Computed values

Hg2Ti2O(PO4)2 in I4/m, #87; hybrid DFT (HSE06); calculated E_gap: 2.14 eV
RbNaSe in P4/nmm, #129; hybrid DFT (HSE06); calculated direct gap E_g^dir: 3.03 eV
Zr3TlN in Pm-3m, #221; the learned potential PET-MAD, at its own relaxed structure and not DFT's; MLIP-relaxed volume: 18.43 A^3/atom; MLFF-predicted E_form after MLFF relaxation: -0.979 eV per atom; machine-learned force field energy above the hull of competing phases at MLFF-optimised geometries: -50 meV atom⁻¹
Li2HgOCl2 in Cmc2_1, #36; DFT (r2SCAN); optical dielectric constant: 3.15
TlC2O2 in C2/m, #12; DFT (r2SCAN); calculated E_gap: 1.80 eV
RbSbO2 in C2/c; hybrid DFT (HSE06); calculated direct gap E_g^dir: 3.32 eV; crystal density: 4.55 g/cm³; energy relative to competing phases: -42 meV atom⁻¹
Fe3Rh2Ga in P-3m1, #164; DFT-PBE; magnetization M: 1.54 Bohr magnetons per atom
Ac2Rh3Zn in R-3m, #166; DFT (r2SCAN); E_form: -0.61 eV per atom
Pd8Pt11Zn5 in P4/mmm; DFT (r2SCAN); crystal density: 15.61 g/cm³; energy relative to competing phases: 14 meV atom⁻¹; cohesion energy: 4.59 eV per atom; density of states at the Fermi level: 0.80 per eV per atom
Cs3Ga8Pb in I-4m2, #119; DFT (r2SCAN); volume: 28.7 A^3/atom
yttrium dodecaboride in Fm-3m, #225; DFT (r2SCAN); E_form: -0.27 eV per atom
TiGa2Si in I4/mmm, #139; anisotropic Eliashberg theory in r2SCAN; r2SCAN superconducting critical temperature from the anisotropic Eliashberg equations: 5.0 K